DFT results

compound	symmetry	theory	remark	total energy with respect to the P4/ncc structure [meV per atom]
tungsten trioxide (WO₃)	Pm3̄m	DFT (PBE)	doubtful: it includes the strain energy of another functional's geometry	25.42
WSe3	P4/nmm	PW91	doubtful: it includes the strain energy of another functional's geometry	244.2